Simulation summary

Q: What does r2SCAN give for an O atom (bonded to 2 In and 1 Zn; 3.53 Å from the defect) at an O vacancy with one H 2.6 Å away (charge -1; as H on metal; the missing O was bonded to 2 In and 2 Zn; the metals nearest to the vacant site are In at 1.6 Å, In at 2.0 Å, Zn at 2.2 Å, Zn at 2.3 Å and Ga at 3.4 Å) in low-density a-InGaZnO₄ (ρ = 5.24 g/cm³) (remark: such values missed their lab check; a learned potential made the glass; metals trap two of the electrons, and in HSE06 such forms are almost never as stable as charge +1)?
A: The electric quadrupole coupling constant C_Q of the O-17 nucleus is 5.27 MHz and the quadrupolar asymmetry parameter ηQ is 0.59.

Task: estimate the HSE06 result for the Ti_{Hf}-Zr_{Hf} associate in polar orthorhombic HfO₂ (space group Pca2₁) (charge +1, spin 1/2, about C1 symmetry, nucleus: Zr with 7 O at 2.01 to 2.51 Å, part of the defect, 4.68 Å from the atom with the most spin) (remark: hardly checked against measurements for such a metal; a lower, rearranged state exists; the isotropic part is numerically unsure by about 3 MHz; the electron may be partly the host's own; the isotropic part lacks core polarization).
Answer: zirconium-91 principal hyperfine coupling (smallest in magnitude) 1.23 MHz, intermediate-magnitude principal value of the ⁹¹Zr hyperfine tensor 1.29 MHz and zirconium-91 principal hyperfine coupling (largest in magnitude) -2.92 MHz

Task: estimate the RPBE result for Ge at the Σ11 (332) symmetric tilt grain boundary about [11̄0] in bcc Mo (one solute atom per 0.93 nm²) (remark: only its sign in r2SCAN was checked against measurements).
Answer: free-surface minus interface segregation energy per solute atom (Rice-Wang, negative = embrittling), with the most stable site on either fracture surface -1.29 eV

Task: estimate the TASK on r2SCAN+rVV10 geometries result for Re-doped 2H-MoS₂ (P63/mmc) with 4.17% of Mo sites substituted (7.7×10²⁰ cm⁻³) (bulk layered crystal, periodic array of neutral dopants, at the undoped r2SCAN+rVV10 lattice, no spin-orbit coupling) (remark: the same calculation in HSE06 missed its lab check; the sampled k-points may miss some valleys).
Answer: electron optical mass 0.724 m0 and ħω_p 1.21 eV

Task: estimate the transition-state theory on HSE06-D3(BJ)//r2SCAN+rVV10 with a ωB97M-V cluster correction result for the etch step (*Ge)2(*GeH)GeH + HCl(g) → (*Ge)2GeHCl + *GeH2 (HCl breaking the Ge-Ge dimer bond) on Ge(100)-(2×1), with one H on each dimer atom (1.28 nm² cell) (remark: r2SCAN+rVV10 missed its lab check on barriers; a lower path may exist).
Answer: common logarithm of the rate coefficient in s⁻¹ for crossing the barrier from the adsorbed state at 25 °C -14.9 and common logarithm of the rate coefficient in s⁻¹ for crossing the barrier from the adsorbed state at 250 °C -3.3

Q: What does HSE06 on r2SCAN geometries give for a Ga atom (bonded to 4 O; 3.89 Å from the defect) at an O vacancy (charge 0; the missing O was bonded to 1 In, 1 Ga and 2 Zn; nearest metals In at 1.7 Å, Zn at 1.9 Å, Zn at 2.2 Å, Ga at 2.6 Å and In at 3.6 Å) in non-crystalline In–Ga–Zn oxide with [In]:[Ga]:[Zn] = 3:2:1 (remark: such values missed their lab check; a learned potential made the glass; includes a lasting rearrangement of the glass)?
A: The NQCC C_Q for Ga-71 is 13.6 MHz.

Task: estimate the r2SCAN result for a Ga atom (neighbours O at 1.85, 1.86, 1.89 and 1.92 Å; nearest metal Ga at 2.80 Å; 3.62 Å from the defect) at interstitial H (charge +1; as a hydroxyl; nearest metals Ga at 2.3 Å, Ga at 2.3 Å, Ga at 2.5 Å, Ga at 2.5 Å and Ga at 3.1 Å) in a-Ga₂O₃ (remark: not checked against measurements; a learned potential made the glass; without the cell's charged background, about 0.2 eV higher per unit of positive charge; with the core hole its sign may differ).
Answer: initial-state contribution to the Ga 1s binding energy shift from the average over Ga atoms in the defect-free film 0.19 eV and ΔEB(Ga 1s, initial state) with respect to the same site in the defect-free cell 0.30 eV

Q: What does r2SCAN give for an In atom (bonded to 5 O; 3.04 Å from the defect) at interstitial H (charge +1; as a hydroxyl; nearest metals In at 2.5 Å, In at 2.6 Å, Zn at 2.7 Å, In at 2.8 Å and Zn at 2.9 Å) in amorphous oxide of In and Zn in the atomic ratio 2:1 (remark: such values missed their lab check, which had only other elements; a learned potential made the glass; the sign means little, as η is near 1)?
A: The ¹¹⁵In quadrupolar coupling constant C_Q is -115 MHz and the quadrupolar asymmetry parameter ηQ is 0.99.

Q: What does RPBE on r2SCAN+rVV10 geometries give for a Pca2_1 Hf₀.₅Zr₀.₅O₂(001) ferroelectric capacitor with RuAl(110) top and bottom electrodes in short circuit (8 cation planes thick, ordered alloy, CsCl-type RuAl strained to fit the film, abrupt single-domain model, polarization counted from cubic fluorite, with 1/2 N added for each outermost cation at its top interface, polarized toward the top interface) (remark: not checked against measurements)?
A: The Δ(E_CBM − EF) at the top interface relative to the stoichiometric termination is -0.27 eV.

Task: estimate the r2SCAN on r2SCAN+rVV10 geometries result for the reaction Si-N + CH3OH → Si-OCH3 + H-N of one molecule with one Si-N bond in Si₂₈B₂₄N₅₄C₈H₁₀ model of amorphous SiBCN with 8 at.% hydrogen (at one 1.78 Å bond picked as typical, with the attacked Si bonded to 4 N, and the leaving N to 3 Si at angles of 111° and 122° to the bond) (remark: barely checked against measurements; the glass is a bond-switching model; other bonds change too; this glass's gap and easiest reactions may be those of defects; probably about 0.2 eV too low, to judge by coupled cluster on molecules).
Answer: energy of the transition state with respect to the separated reactants (free molecule and glass) 2.64 eV and activation energy Ea from the lowest-energy pre-reaction state at the bond 0.87 eV

Task: estimate the HSE06 result for interstitial hydrogen close to the interface of a HfO₂/SiO₂ bilayer on (001)-oriented Si₀.₅Ge₀.₅ biaxially strained to the Si lattice constant (1.3 Å into the amorphous SiO2 from interface 1, the upper (001) face of Si0.5Ge0.5 against SiO2, bonded to 1 Si at charge +1, bonded to 1 Si at charge -1) (remark: one site in one model; its rebonding leaves an atom further out short of a bond; this method missed its lab check).
Answer: Fermi-contact term A_iso for Ge-73, atom of highest spin density, q = 0 -103.8 MHz

Q: What does PBEsol give for Hf₀.₅Zr₀.₅O₂ in the orthorhombic Pbcn structure with 12.5% Ti substitution on the cation sublattice (clamped to the polar phase's (001) plane at -2% biaxial strain, in its own lowest orientation, one quasi-random Hf14Zr14Ti4O64 cell) (remark: not checked against measurements)?
A: The theoretical E_gap (counting any defect levels) is 3.42 eV.

Task: estimate the DD-PBE0 on HSE06 geometries result for Zn_{Si} in 3C-SiC (space group F4̄3m) (3C polytype, charge +1, spin 3/2, about Td symmetry, nucleus: Si with 4 C at 1.88 to 1.89 Å, 3.46 Å from the atom with the most spin, mean of 12 alike) (remark: the isotropic part lacks core polarization).
Answer: Si-29 contact hyperfine constant 1.57 MHz and anisotropic part b of the silicon-29 hyperfine interaction (where A∥ = a + 2b) -0.09 MHz

Q: What does PBE0-D3(BJ) on r2SCAN+rVV10 geometries give for the reaction Si-O + HF → Si-F + H-O of one molecule with one Si-O bond in amorphous CaMgSi2O6 (at one 1.6 Å bond picked as typical, with the attacked Si bonded to 4 O, and the leaving O to 1 Si, 1 Mg and 1 Ca at angles of 118° and 144° to the bond) (remark: a learned potential made the glass)?
A: The theoretical HOMO–LUMO gap at Γ of the initial molecule-free cell is 6.59 eV.

Task: estimate the DD-r2SCAN result for Ag on In's site in bixbyite In2O3 (space group Ia-3) (on the In site with 6 O neighbours at a mean 2.19 Å, net spin 0 μB at charge 0 and 1 μB at charge -1).
Answer: mass-weighted lattice relaxation ΔQ between the 0 and -1 charge states 2.03 amu^½ Å and maximum atomic displacement between charge states 0 and -1 0.20 angstrom

Task: estimate the optB88-vdW on rev-vdW-DF2 geometries result for an ordered monolayer of the phosphonic acid C6H7O3P (R-PO(OH)2 → RPO3H* + H*, R = phenyl, H* on a surface anion) on clean MgO(100) surface (3.25 molecules per nm², 2 per cell) (remark: this kind of calculation missed its lab check; such changes were mostly too negative).
Answer: Φ_coated − Φ_uncoated (step in E_vac at zero band bending) 0.34 eV

Task: estimate the HSE06 on r2SCAN geometries result for an O atom (bonded to 3 Ga at 1.86 to 1.88 Å) in amorphous oxide of Ga and Zn in the atomic ratio 5:1 (defect-free, quenched sample 3) (remark: such values missed their lab check; a learned potential made the glass).
Answer: electric quadrupole coupling constant C_Q of the O-17 nucleus 5.38 MHz

Task: estimate the r2SCAN result for an O atom (bonded to 1 Ga and 2 Zn; 2.83 Å from the defect) at an O vacancy holding one H (charge +1; as H on metal; the missing O was bonded to 1 In and 2 Ga; nearest metals Ga at 1.6 Å, Ga at 2.8 Å, In at 2.8 Å, In at 2.9 Å and Zn at 3.2 Å) in amorphous In-Ga-Zn oxide (In:Ga:Zn = 1:2:1) (remark: such values missed their lab check; a learned potential made the glass).
Answer: electric quadrupole coupling constant C_Q of the O-17 nucleus 4.53 MHz and quadrupolar asymmetry parameter ηQ 0.86

Q: What does harmonic transition-state theory on optB88-vdW//rev-vdW-DF2 give for the transfer of one iodine atom from AlI₃* to the surface, leaving AlI₂*, on NiAl(110) (Al/Ni-terminated, 3.2 preadsorbed PF₃/nm²) (0.94 nm² cell) (remark: the same calculation in rev-vdW-DF2 missed its lab check on clean surfaces' barriers; the saddle has no imaginary mode on a rigid slab; the layer rearranges into a higher form than its reference, and a lower one may exist; any barrier to entering the layer is left out; an earlier saddle may be higher; may be too fast, as any rise to the separated fragments isn't counted)?
A: The log10 γ (reaction probability per gas-phase collision with the surface, no blocking by the layer, 300 °C) is 0.0.

Q: What does r2SCAN give for an O atom (bonded to 2 In and 1 Ga at 1.89 to 2.12 Å) in non-crystalline In–Ga–Zn oxide with [In]:[Ga]:[Zn] = 10:1:1 (defect-free, quenched sample 7) (remark: such values missed their lab check; a learned potential made the glass)?
A: The electric quadrupole coupling constant C_Q of the O-17 nucleus is 4.08 MHz and the quadrupolar asymmetry parameter ηQ is 0.32.

Task: estimate the r2SCAN+rVV10 result for a C atom (in C6H7; bonded to 3 C, and to Al of the surface) of reacted Pt(MeCp)Me3 (split into C3H9Pt (on Al) and C6H7 (on Al)) on clean Al(111) surface (coverage 0.91 per nm²) (remark: other products may be lower).
Answer: shortest C-C bond distance 1.42 angstrom, upper end of the C–C bond-length range 1.49 angstrom, bond length between adsorbate C and surface Al 2.30 angstrom and z coordinate relative to the highest non-hydrogen atom of the slab without adsorbate 4.1 angstrom

Task: estimate the rev-vdW-DF2 result for the band of the antisymmetric deformation of CH3 bonded to Si (2 modes per cell) at the reacting site after the step SiH3CH3(g) → SiH2CH3* + H* (at neighbouring atoms of two dimers in one row (bare Si and bare Ge)) on bare Si(001)-2×1 (2.4 nm² cell) (remark: not checked against measurements; the product may have lower forms).
Answer: IR band intensity per simulation cell (electric field along the surface normal) 0.1 km/mol

Task: estimate the r2SCAN ΔSCF on HSE06 geometries result for an O atom (bonded to 2 Hf at 1.92 to 1.95 Å with an angle of 131°; 5.0 Å from the defect's centre; 0.2 Å into the monoclinic HfO2 from the interface) at interstitial H (charge -1; 1.5 Å into the amorphous SiO2 from the interface) in a stack of monoclinic-phase (001) HfO₂ on top of a-SiO₂ (remark: atoms' shifts narrowly missed their lab check; one small model of the interface; atoms move off their sites).
Answer: ΔEB(O 1s) relative to the average inside defect-free monoclinic HfO₂ -1.41 eV

Q: What does DD-PBE0 on HSE06 geometries give for the B_{Ga}-Fe_{Ga} associate in GaN (charge 0, spin 5/2, about C1 symmetry, nucleus: Ga with 4 N at 1.95 to 1.96 Å, 3.22 Å from the atom with the most spin)?
A: The ⁶⁹Ga quadrupole coupling constant is -2.13 MHz and the Voronoi spin population of the atom is 0.010 electrons.